crystal	space group	case	theory	remark	result	observed
Zr3TiSe8	R-3m	at 1 GPa	r2SCAN+D3(BJ)	-	volume 24.6 Å³/atom	-
CaMg2CdTe3Se	Cmcm	-	r2SCAN	-	mean electron mass 0.25 m_e	-
Fe2Au3Ge	P63/mmc	-	SevenNet-l3i5 (machine-learned potential)	doubtful: it relaxed to a cell whose proportions differ from the given one's by over 8%	volume 18.0 Å³/atom	-
SnGeSeTe	R3m	+2% biaxial strain in the (10-10) plane	r2SCAN	-	volume 28.9 Å³/atom	-
Ga4Se3S	Cm	Cm order with 50% unlike pairs	PET-OMat-S+D3(BJ) (machine-learned potential)	-	volume 23.7 Å³/atom	-
WCo2Pt	I-4m2	spins ferromagnetic	r2SCAN	-	density of states within about 0.4 eV of the Fermi level 0.635 states/eV per atom; spin polarisation near the Fermi level -10.74 %; largest spin moment on one atom 1.566 μB	-
NbPdSi	Pnma	+2% uniaxial strain along [100], other dimensions held	optB86b-vdW	-	density of states within about 0.4 eV of the Fermi level 0.568 states/eV per atom	-
CsUAuTe3	Cmcm	-	SevenNet-0 (machine-learned potential)	-	volume 37.9 Å³/atom	-
C52H62Si2	P-1	-	M05-2X	-	calculated band gap 2.50 eV	-
Ba2YNbO6	Fm-3m	+1.6% biaxial strain in the (001) plane	r2SCAN	-	density 5.920 g/cm³; mean distance to the nearest neighbour 2.225 Å; shortest distance from Y to its first shell of neighbours 2.214 Å; longest distance from Y to its first shell of neighbours 2.278 Å; strain normal to the (001) plane -0.780 %	unstrained Ba2YNbO6 (Fm-3m): density = 6.11 g/cm³
Bi4As4Se8TeS3	Pm	-	r2SCAN0	-	calculated band gap 1.19 eV	-
Y2Co4SiGe	Amm2	spins ferromagnetic	PBEsol	-	density of states within about 0.4 eV of the Fermi level 0.739 states/eV per atom; spin polarisation near the Fermi level -8.73 %; largest spin moment on one atom 0.286 μB	-